Relaxed structures from a DFT study of these cases:
- a Si dangling bond (backed by two C and one N) with P in place of the Si near the interface of nitrided SiO2 on 4H-SiC(11-20)
- a Si dangling bond (backed by two C and one N) near the interface of nitrided SiO2 on 4H-SiC(11-20)

They can include metastable forms and reference structures, such as a clean host or a free molecule. Learned potentials proposed many of the starting structures, and made any amorphous part.

A periodic cell (C68H3N12O60PSi106, charge +2), relaxed in HSE06:
250
Lattice="10.6618 0 0 0 10.0772 0 0.2082 1.0451 27.3764" pbc="T T T"
Si 2.634 0.172 0.609
C 2.725 2.132 0.581
Si 0.953 2.885 0.649
Si 8.014 0.406 0.735
Si 9.954 5.391 0.684
Si 6.2 7.819 0.721
C 6.303 9.692 0.718
Si 6.265 2.856 0.797
Si 4.592 5.287 0.792
Si 0.939 7.846 0.783
N 7.848 2.152 0.935
N 0.875 4.644 0.872
N 6.211 4.605 0.919
N 4.632 7.036 0.931
N 10.017 7.137 0.921
N 1.008 9.607 0.874
C 0.041 2.131 2.148
C 8.936 4.671 2.134
C 3.62 9.661 2.142
Si 0.076 0.242 2.179
Si 5.376 0.266 2.208
Si 3.582 2.746 2.208
Si 8.912 2.78 2.183
C 3.582 4.643 2.235
Si 1.82 5.277 2.209
Si 7.167 5.288 2.205
C 1.879 7.156 2.235
C 7.209 7.174 2.167
Si 3.649 7.755 2.216
Si 8.983 7.801 2.187
C 8.964 9.703 2.17
C 5.345 2.148 2.263
Si 2.72 0.221 3.711
Si 8.07 0.252 3.734
C 2.693 2.12 3.739
Si 0.919 2.755 3.722
Si 9.824 5.287 3.721
Si 6.301 7.801 3.732
C 6.289 9.693 3.74
C 8.063 2.154 3.765
Si 6.272 2.771 3.765
C 0.934 4.648 3.759
C 6.285 4.664 3.771
Si 4.496 5.278 3.762
C 4.521 7.178 3.779
C 9.834 7.187 3.762
Si 0.959 7.798 3.755
C 0.94 9.69 3.754
Si 0.061 0.244 5.28
Si 5.394 0.243 5.269
C 0.05 2.137 5.286
C 5.381 2.138 5.299
Si 3.601 2.755 5.27
Si 8.942 2.767 5.286
C 3.605 4.644 5.298
C 8.94 4.655 5.279
Si 1.83 5.279 5.278
Si 7.167 5.289 5.285
C 1.845 7.175 5.297
C 7.179 7.181 5.285
Si 3.622 7.802 5.287
Si 8.951 7.805 5.281
C 3.616 9.69 5.274
C 8.947 9.693 5.287
C 2.717 2.138 6.828
C 8.047 2.14 6.839
Si 0.945 2.763 6.805
Si 6.27 2.767 6.816
C 0.943 4.651 6.827
C 6.275 4.654 6.832
Si 4.499 5.283 6.814
Si 9.835 5.288 6.8
C 4.507 7.178 6.835
C 9.84 7.18 6.827
Si 0.953 7.803 6.813
Si 6.281 7.804 6.804
C 0.949 9.691 6.835
C 6.279 9.692 6.82
Si 2.724 10.322 6.807
Si 8.054 10.323 6.81
Si 8.946 2.768 8.345
Si 1.838 5.288 8.339
Si 7.165 5.29 8.344
C 7.175 7.18 8.35
Si 8.947 7.804 8.341
Si 5.388 10.324 8.339
C 5.383 2.141 8.362
C 10.716 2.138 8.366
Si 3.609 2.766 8.35
C 3.609 4.654 8.363
C 8.94 4.652 8.357
C 1.843 7.18 8.358
Si 3.618 7.805 8.353
C 3.612 9.695 8.364
C 8.947 9.693 8.365
Si 10.723 10.321 8.36
C 2.72 2.14 9.917
C 8.036 2.131 9.916
Si 0.953 2.765 9.873
Si 6.258 2.773 9.877
C 0.943 4.652 9.893
C 6.276 4.656 9.895
Si 4.501 5.291 9.877
Si 9.836 5.294 9.86
C 4.513 7.185 9.905
C 9.845 7.181 9.889
Si 0.963 7.805 9.876
Si 6.286 7.805 9.867
C 0.951 9.694 9.927
C 6.279 9.693 9.884
Si 2.73 10.32 9.898
Si 8.053 10.31 9.886
C 5.393 2.149 11.426
C 10.712 2.132 11.445
Si 3.599 2.774 11.442
Si 8.973 2.783 11.359
C 8.925 4.646 11.433
C 3.624 4.664 11.425
Si 1.852 5.291 11.394
Si 7.141 5.296 11.416
C 1.853 7.191 11.413
C 7.181 7.186 11.41
Si 3.638 7.81 11.437
Si 8.963 7.798 11.406
C 8.945 9.7 11.447
Si 5.4 10.322 11.405
C 3.611 9.706 11.46
Si 10.727 10.302 11.464
Si 0.951 2.774 12.937
Si 9.885 5.304 12.877
C 2.672 2.149 13.048
Si 6.192 2.792 12.98
C 0.945 4.644 12.956
C 6.258 4.661 13.002
Si 4.469 5.302 12.977
C 4.554 7.18 13.008
C 9.891 7.164 12.955
Si 1.01 7.792 12.968
Si 6.318 7.79 12.958
C 6.297 9.698 12.956
Si 8.076 10.236 13.011
Si 2.714 10.338 13.006
C 8.001 2.121 13.107
C 0.941 9.696 13.087
P 9.083 2.864 14.204
N 2.017 7.112 14.236
N 10.472 2.048 14.309
N 5.214 2.147 14.257
N 3.494 4.633 14.293
N 7.329 7.099 14.252
Si 1.904 5.385 14.399
Si 8.929 7.768 14.433
N 9.001 9.539 14.353
Si 5.35 10.457 14.385
Si 3.64 2.887 14.489
C 8.992 4.571 14.534
Si 7.186 5.364 14.456
Si 3.6 7.828 14.482
C 3.651 9.695 14.482
Si 10.574 10.272 14.576
H 3.149 10.044 15.393
O 6.371 10.139 15.576
O 0.93 5.111 15.694
O 9.621 7.011 15.714
O 6.503 4.902 15.823
O 4.192 7.32 15.892
O 3.128 2.538 15.996
Si 10.018 5.438 15.952
O 0.433 9.95 16.078
O 4.17 4.67 17.097
Si 5.743 5.045 17.246
Si 6.398 10.027 17.17
Si 3.34 3.325 17.432
O 9.552 4.98 17.405
Si 4.639 7.601 17.426
O 5.13 9.128 17.585
O 7.768 9.341 17.592
O 6.418 1.436 17.74
O 5.847 6.57 17.734
Si 0.541 9.986 17.745
O 0.426 1.459 18.119
O 1.909 3.584 18.094
O 6.41 4 18.259
O 1.956 9.412 18.252
O 3.424 7.331 18.439
O 4.233 2.5 18.496
O 10.067 9.161 18.545
Si 5.838 2.561 18.724
Si 0.964 2.664 19.044
Si 9.867 4.996 19.014
Si 8.518 9.279 19.023
O 0.418 6.027 19.303
Si 2.745 8.49 19.345
O 10.321 3.516 19.453
O 7.889 8.004 19.775
O 8.597 5.482 19.883
O 8.26 10.581 19.947
O 3.949 9.28 20.06
O 6.311 2.31 20.218
O 1.827 2.155 20.292
O 1.773 7.884 20.478
Si 0.648 6.766 20.74
Si 8.418 6.85 20.767
Si 7.206 1.194 20.982
O 9.888 7.386 21.209
O 6.144 10.132 21.445
Si 4.563 9.757 21.48
O 3.749 1.019 21.82
Si 2.364 1.824 21.772
O 1.017 5.689 21.886
O 7.45 6.611 22.019
O 8.05 1.962 22.123
O 1.186 0.969 22.484
O 4.309 8.571 22.539
O 2.68 3.152 22.638
O 9.677 4.109 22.656
O 7 4.216 22.941
Si 8.319 3.274 23.05
Si 0.179 5.144 23.17
Si 6.837 5.791 23.296
O 5.306 6.306 23.564
Si 4.939 7.879 23.853
O 10.19 6.36 23.98
O 6.39 8.529 24.072
Si 1.023 10.846 24.082
Si 2.33 3.389 24.2
O 1.217 4.537 24.233
O 10.136 10.73 24.448
O 1.902 9.59 24.543
O 8.571 2.78 24.574
O 7.702 5.983 24.659
O 1.657 2.061 24.823
O 7.563 10.516 25.034
O 3.604 3.747 25.108
Si 9.105 6.659 25.116
O 4.003 8.228 25.139
O 8.886 8.255 25.057
Si 8.891 1.332 25.203
Si 7.433 8.929 25.209
Si 2.848 9.174 25.779
Si 4.048 3.996 26.633
O 9.543 6.131 26.586
O 6.913 8.401 26.64
O 3.389 10.489 26.633
O 9.164 1.331 26.791
H 0.416 3.619 26.795
O 1.893 8.373 26.813
O 5.595 3.475 26.854
O 4.116 5.62 26.868
H 5.974 11.083 27.203

A periodic cell (C68H3N12O60PSi106, charge +1, net moment 1 μB), relaxed in HSE06:
250
Lattice="10.6618 0 0 0 10.0772 0 0.2082 1.0451 27.3764" pbc="T T T"
Si 2.632 0.17 0.614
C 2.722 2.131 0.583
Si 8.011 0.405 0.74
Si 0.949 2.883 0.654
Si 9.951 5.389 0.69
Si 6.198 7.817 0.726
C 6.301 9.69 0.72
Si 6.262 2.854 0.802
Si 4.589 5.285 0.798
Si 0.937 7.844 0.787
N 7.845 2.151 0.934
N 0.872 4.643 0.872
N 6.209 4.604 0.92
N 4.629 7.035 0.931
N 10.014 7.136 0.921
N 1.006 9.605 0.874
C 0.038 2.129 2.149
C 8.933 4.669 2.135
C 3.618 9.659 2.143
Si 0.074 0.24 2.184
Si 5.374 0.264 2.213
Si 3.579 2.744 2.214
Si 8.909 2.778 2.188
C 3.579 4.641 2.237
Si 1.817 5.274 2.214
Si 7.164 5.285 2.21
C 1.877 7.154 2.235
C 7.207 7.172 2.167
Si 3.647 7.752 2.221
Si 8.981 7.799 2.192
C 8.962 9.701 2.17
C 5.342 2.146 2.264
Si 2.718 0.219 3.717
Si 8.068 0.25 3.739
C 2.69 2.118 3.74
Si 0.916 2.753 3.729
Si 9.821 5.285 3.729
Si 6.299 7.799 3.738
C 6.286 9.691 3.741
C 8.061 2.151 3.764
Si 6.27 2.768 3.771
C 0.932 4.645 3.76
C 6.283 4.661 3.772
Si 4.494 5.276 3.769
C 4.519 7.176 3.78
C 9.832 7.185 3.762
Si 0.957 7.795 3.76
C 0.938 9.688 3.754
Si 0.058 0.241 5.287
Si 5.392 0.241 5.275
C 0.047 2.135 5.285
C 5.378 2.135 5.299
Si 3.598 2.752 5.277
Si 8.938 2.764 5.292
C 3.602 4.642 5.299
C 8.938 4.653 5.28
Si 1.827 5.275 5.286
Si 7.164 5.285 5.293
C 1.842 7.172 5.297
C 7.176 7.179 5.285
Si 3.62 7.799 5.294
Si 8.949 7.802 5.288
C 3.613 9.687 5.274
C 8.944 9.691 5.286
C 2.714 2.135 6.828
C 8.045 2.139 6.836
Si 0.94 2.76 6.814
Si 6.268 2.763 6.823
C 0.941 4.648 6.827
C 6.273 4.652 6.832
Si 4.496 5.28 6.823
Si 9.831 5.283 6.811
C 4.505 7.175 6.835
C 9.837 7.176 6.827
Si 0.951 7.799 6.82
Si 6.28 7.801 6.811
C 0.946 9.688 6.834
C 6.277 9.689 6.819
Si 2.721 10.319 6.813
Si 8.052 10.321 6.816
Si 1.832 5.282 8.349
C 7.172 7.177 8.349
Si 8.946 7.8 8.348
Si 5.386 10.322 8.345
C 5.379 2.138 8.359
C 10.713 2.135 8.362
Si 3.604 2.762 8.359
Si 8.938 2.762 8.358
C 8.938 4.649 8.357
C 3.606 4.65 8.363
Si 7.164 5.285 8.352
C 1.841 7.176 8.356
Si 3.615 7.802 8.36
C 3.609 9.691 8.363
C 8.944 9.689 8.362
Si 10.72 10.319 8.367
C 2.714 2.137 9.915
C 8.038 2.134 9.91
Si 0.939 2.759 9.886
Si 6.262 2.767 9.881
C 0.94 4.647 9.892
C 6.273 4.653 9.895
Si 4.499 5.285 9.885
Si 9.828 5.282 9.878
C 4.511 7.181 9.903
C 9.842 7.175 9.886
Si 0.958 7.799 9.882
Si 6.286 7.802 9.873
C 0.948 9.689 9.924
C 6.278 9.69 9.881
Si 2.725 10.318 9.902
Si 8.053 10.316 9.89
C 5.389 2.147 11.422
C 10.704 2.131 11.435
Si 3.593 2.769 11.449
Si 8.938 2.761 11.416
C 8.923 4.642 11.433
C 3.621 4.66 11.426
Si 1.842 5.28 11.406
Si 7.147 5.29 11.421
C 1.852 7.184 11.41
C 7.18 7.183 11.407
Si 3.634 7.804 11.44
Si 8.964 7.798 11.411
C 8.941 9.696 11.441
Si 5.398 10.321 11.406
C 3.61 9.701 11.456
Si 10.72 10.308 11.466
Si 9.862 5.287 12.91
C 9.892 7.164 12.947
C 2.66 2.148 13.041
Si 0.908 2.751 12.963
Si 6.222 2.78 12.974
C 0.937 4.635 12.956
C 6.261 4.659 13.004
Si 4.474 5.295 12.98
C 4.555 7.175 13.007
Si 1.002 7.791 12.964
Si 6.32 7.79 12.959
C 6.297 9.694 12.95
Si 2.707 10.34 13.001
Si 8.073 10.267 13.005
C 8.028 2.138 13.052
C 0.942 9.691 13.082
N 5.216 2.144 14.247
N 2.015 7.108 14.228
N 10.501 2.034 14.288
N 3.49 4.629 14.293
N 7.331 7.108 14.251
N 9.003 9.556 14.346
P 9.005 2.783 14.415
Si 1.891 5.377 14.392
Si 8.934 7.785 14.421
Si 5.346 10.457 14.371
Si 3.639 2.881 14.471
C 9.005 4.602 14.511
Si 7.217 5.363 14.45
Si 3.593 7.825 14.473
C 3.649 9.691 14.474
Si 10.577 10.305 14.566
H 3.145 10.043 15.383
O 6.354 10.132 15.576
O 0.923 5.126 15.697
O 9.625 7.041 15.713
O 6.491 4.914 15.811
Si 9.997 5.452 15.921
O 4.18 7.325 15.894
O 3.137 2.534 15.99
O 0.43 9.941 16.078
O 4.166 4.676 17.101
Si 5.742 5.048 17.228
Si 6.39 10.025 17.163
Si 3.339 3.325 17.415
O 9.551 5.01 17.397
Si 4.634 7.6 17.421
O 5.127 9.125 17.599
O 7.761 9.34 17.593
O 5.84 6.569 17.738
Si 0.534 9.984 17.729
O 6.413 1.427 17.752
O 0.422 1.454 18.127
O 1.91 3.582 18.087
O 6.407 4.003 18.248
O 1.947 9.413 18.255
O 3.425 7.332 18.448
O 4.228 2.505 18.494
O 10.064 9.165 18.55
Si 5.833 2.567 18.712
Si 0.959 2.669 19.032
Si 9.869 5.009 18.992
Si 8.516 9.286 19.017
O 0.423 6.033 19.306
Si 2.741 8.494 19.341
O 10.322 3.529 19.442
O 7.89 8.017 19.785
O 8.605 5.49 19.881
O 8.256 10.588 19.947
O 3.938 9.292 20.062
O 6.306 2.325 20.213
O 1.817 2.171 20.294
O 1.777 7.888 20.486
Si 0.65 6.771 20.738
Si 8.423 6.855 20.762
Si 7.2 1.205 20.97
O 9.891 7.388 21.217
O 6.136 10.148 21.445
Si 4.556 9.769 21.476
O 3.74 1.028 21.827
Si 2.356 1.834 21.767
O 1.019 5.696 21.891
O 7.455 6.614 22.018
O 8.044 1.97 22.119
O 1.179 0.978 22.485
O 4.309 8.583 22.539
O 2.675 3.159 22.641
O 9.674 4.115 22.66
O 6.997 4.222 22.945
Si 8.316 3.278 23.047
Si 0.177 5.151 23.17
Si 6.838 5.799 23.293
O 5.306 6.314 23.559
Si 4.938 7.887 23.85
O 10.188 6.365 23.984
O 6.388 8.534 24.074
Si 1.02 10.851 24.082
Si 2.326 3.393 24.203
O 1.212 4.542 24.236
O 10.133 10.734 24.45
O 1.899 9.595 24.542
O 8.567 2.781 24.571
O 7.7 5.989 24.66
O 1.652 2.065 24.825
O 7.56 10.519 25.033
O 3.6 3.75 25.111
Si 9.102 6.662 25.121
O 3.999 8.232 25.135
O 8.884 8.258 25.06
Si 8.887 1.335 25.204
Si 7.43 8.932 25.212
Si 2.844 9.178 25.78
Si 4.044 3.996 26.639
O 9.54 6.132 26.588
O 6.908 8.404 26.64
O 3.386 10.491 26.632
O 9.159 1.332 26.791
H 0.416 3.619 26.797
O 1.889 8.374 26.811
O 5.592 3.475 26.854
O 4.114 5.62 26.87
H 5.971 11.081 27.205

A periodic cell (C68H3N12O60PSi106), relaxed in HSE06:
250
Lattice="10.6618 0 0 0 10.0772 0 0.2082 1.0451 27.3764" pbc="T T T"
Si 2.633 0.17 0.617
C 2.722 2.131 0.583
Si 8.013 0.405 0.742
Si 0.949 2.883 0.657
Si 9.952 5.388 0.693
Si 6.199 7.816 0.729
C 6.302 9.69 0.719
Si 6.262 2.853 0.803
Si 4.59 5.284 0.8
Si 0.939 7.843 0.788
N 7.846 2.151 0.931
N 0.874 4.643 0.87
N 6.21 4.603 0.918
N 4.63 7.034 0.928
N 10.016 7.135 0.918
N 1.007 9.604 0.871
C 0.039 2.128 2.147
C 8.934 4.668 2.134
C 3.619 9.658 2.141
Si 0.075 0.238 2.186
Si 5.375 0.263 2.215
Si 3.58 2.743 2.217
Si 8.909 2.777 2.19
C 3.58 4.641 2.236
Si 1.817 5.273 2.217
Si 7.164 5.283 2.213
C 1.878 7.153 2.233
C 7.209 7.171 2.166
Si 3.649 7.751 2.223
Si 8.983 7.798 2.194
C 8.963 9.7 2.168
C 5.343 2.145 2.262
Si 2.719 0.218 3.72
Si 8.069 0.248 3.742
C 2.691 2.117 3.738
Si 0.916 2.751 3.732
Si 9.822 5.283 3.733
Si 6.3 7.798 3.742
C 6.287 9.69 3.739
C 8.062 2.151 3.761
Si 6.27 2.767 3.774
C 0.933 4.644 3.758
C 6.284 4.66 3.77
Si 4.495 5.274 3.772
C 4.52 7.175 3.778
C 9.833 7.184 3.759
Si 0.959 7.794 3.763
C 0.939 9.686 3.751
Si 0.059 0.24 5.29
Si 5.394 0.239 5.279
C 0.048 2.133 5.282
C 5.379 2.134 5.296
Si 3.598 2.75 5.282
Si 8.938 2.762 5.296
C 3.604 4.64 5.297
C 8.939 4.651 5.278
Si 1.827 5.273 5.29
Si 7.165 5.284 5.297
C 1.844 7.17 5.294
C 7.178 7.177 5.282
Si 3.621 7.797 5.298
Si 8.951 7.801 5.291
C 3.614 9.686 5.271
C 8.945 9.689 5.284
C 2.715 2.133 6.824
C 8.046 2.137 6.831
Si 0.94 2.757 6.818
Si 6.269 2.761 6.827
C 0.942 4.646 6.825
C 6.274 4.65 6.829
Si 4.497 5.277 6.828
Si 9.831 5.281 6.817
C 4.506 7.173 6.832
C 9.838 7.175 6.823
Si 0.952 7.797 6.824
Si 6.281 7.799 6.815
C 0.947 9.686 6.83
C 6.278 9.687 6.816
Si 2.722 10.317 6.817
Si 8.054 10.321 6.821
C 7.174 7.175 8.345
Si 5.387 10.32 8.349
C 5.379 2.137 8.355
C 10.713 2.133 8.355
Si 3.604 2.759 8.365
Si 8.937 2.758 8.367
C 3.607 4.648 8.36
C 8.939 4.647 8.354
Si 1.832 5.279 8.356
Si 7.166 5.282 8.358
C 1.842 7.174 8.352
Si 3.616 7.799 8.364
Si 8.948 7.798 8.353
C 3.61 9.689 8.359
C 8.945 9.687 8.358
Si 10.72 10.318 8.371
C 2.713 2.135 9.91
C 8.042 2.135 9.905
Si 0.934 2.755 9.894
Si 6.267 2.762 9.886
C 0.94 4.645 9.888
C 6.274 4.651 9.892
Si 4.501 5.281 9.891
Si 9.826 5.276 9.889
C 4.513 7.178 9.9
C 9.843 7.172 9.882
Si 0.958 7.796 9.885
Si 6.288 7.8 9.878
C 0.948 9.685 9.92
C 6.279 9.688 9.877
Si 2.724 10.317 9.905
Si 8.056 10.319 9.895
C 5.387 2.145 11.419
C 10.702 2.13 11.422
C 8.924 4.641 11.428
C 3.621 4.656 11.424
Si 1.836 5.27 11.415
Si 7.153 5.284 11.426
C 1.854 7.178 11.405
C 7.182 7.18 11.403
Si 3.634 7.8 11.442
Si 8.968 7.799 11.415
C 3.612 9.697 11.45
C 8.941 9.694 11.436
Si 5.4 10.321 11.408
Si 3.592 2.764 11.453
Si 8.923 2.75 11.453
Si 10.717 10.311 11.47
Si 9.847 5.272 12.933
C 9.895 7.163 12.937
C 6.298 9.69 12.945
C 2.654 2.146 13.032
C 8.045 2.145 13.043
Si 0.874 2.729 12.985
Si 6.253 2.769 12.973
C 0.933 4.626 12.952
C 6.265 4.656 13.002
Si 4.481 5.288 12.983
C 4.558 7.171 13.004
Si 0.997 7.79 12.96
Si 6.325 7.79 12.961
Si 2.702 10.34 12.995
Si 8.075 10.296 13.007
C 0.945 9.685 13.075
N 5.217 2.139 14.238
N 2.017 7.103 14.219
N 7.336 7.116 14.247
N 10.524 2.019 14.278
N 3.49 4.624 14.291
N 9.009 9.562 14.336
Si 1.882 5.369 14.385
Si 7.248 5.359 14.444
Si 8.941 7.798 14.411
Si 5.345 10.456 14.359
Si 3.639 2.874 14.455
C 9.009 4.613 14.503
Si 3.589 7.822 14.464
C 3.648 9.687 14.466
P 8.929 2.701 14.625
Si 10.579 10.337 14.561
H 3.142 10.04 15.373
O 6.337 10.116 15.575
O 0.92 5.138 15.697
O 9.635 7.065 15.709
O 6.476 4.931 15.794
Si 9.98 5.461 15.889
O 4.17 7.328 15.896
O 3.146 2.53 15.984
O 0.429 9.927 16.079
O 4.162 4.681 17.102
Si 5.742 5.051 17.209
Si 6.385 10.019 17.156
Si 3.339 3.326 17.4
O 9.551 5.041 17.39
Si 4.632 7.597 17.417
O 5.128 9.12 17.612
O 7.755 9.334 17.595
O 5.835 6.566 17.743
Si 0.528 9.981 17.714
O 6.404 1.413 17.767
O 0.422 1.446 18.138
O 1.911 3.582 18.08
O 6.406 4.004 18.234
O 1.94 9.41 18.26
O 4.224 2.512 18.492
O 3.427 7.331 18.457
O 10.064 9.168 18.559
Si 5.83 2.572 18.7
Si 0.955 2.673 19.018
Si 9.872 5.02 18.971
Si 8.515 9.292 19.01
O 0.43 6.037 19.31
Si 2.738 8.495 19.336
O 10.322 3.54 19.431
O 7.893 8.029 19.798
O 8.614 5.497 19.881
O 8.254 10.594 19.945
O 3.929 9.302 20.064
O 6.303 2.34 20.209
O 1.809 2.189 20.295
O 1.784 7.889 20.495
Si 0.655 6.773 20.737
Si 8.431 6.86 20.758
Si 7.195 1.217 20.957
O 9.898 7.387 21.226
O 6.131 10.163 21.444
Si 4.552 9.781 21.469
O 3.733 1.036 21.831
Si 2.35 1.845 21.761
O 1.026 5.7 21.897
O 7.464 6.617 22.019
O 8.039 1.976 22.115
O 1.176 0.987 22.486
O 4.311 8.595 22.538
O 2.671 3.165 22.644
O 9.673 4.119 22.663
O 6.996 4.227 22.949
Si 8.315 3.281 23.042
Si 0.178 5.155 23.169
Si 6.842 5.806 23.29
O 5.309 6.322 23.555
Si 4.939 7.895 23.845
O 10.189 6.367 23.987
O 6.391 8.539 24.074
Si 1.02 10.856 24.08
Si 2.324 3.397 24.205
O 1.208 4.543 24.241
O 1.9 9.599 24.54
O 10.134 10.736 24.451
O 8.566 2.783 24.567
O 7.698 5.995 24.66
O 1.651 2.068 24.828
O 7.561 10.521 25.032
O 3.598 3.754 25.113
Si 9.103 6.664 25.123
O 3.999 8.237 25.131
O 8.885 8.261 25.062
Si 8.888 1.339 25.203
Si 7.431 8.934 25.213
Si 2.845 9.181 25.779
Si 4.043 3.996 26.642
O 9.54 6.133 26.589
O 6.908 8.405 26.639
O 3.387 10.494 26.63
O 9.159 1.334 26.789
H 0.419 3.62 26.796
O 1.888 8.377 26.807
O 5.592 3.476 26.853
O 4.115 5.621 26.869
H 5.971 11.081 27.205
